Calculated properties

tetragonal TaCu2Zn (P4mm, #99) was studied in r²SCAN, where its resistivity times mean free path along worst axis equals 9.74 ×10⁻¹⁶ Ω m².

Ru5Ir7 (Cm) was studied in r²SCAN, where its mean Bader basin volume (Ru) equals 12.8 Å³ and its mean Bader basin volume (Ir) equals 14.7 Å³.

BaPt2SnBi (P21/m) was studied in r2SCAN+rVV10, where its field gradient Vzz (Bi) equals -38.8 ×10²¹ V/m², its field gradient's asymmetry (Bi) equals 0.41, its quadrupole coupling size (Bi) equals 396 MHz and its highest NQR line (Bi) equals 65.1 MHz.

Within r²SCAN, hexagonal La3CuIn3Ge2 (P-62m, #189) is found to have a mean Bader charge (La) of 1.38 e, a mean Bader charge (Cu) of -0.61 e, a mean Bader charge (In) of -0.28 e and a mean Bader charge (Ge) of -1.34 e.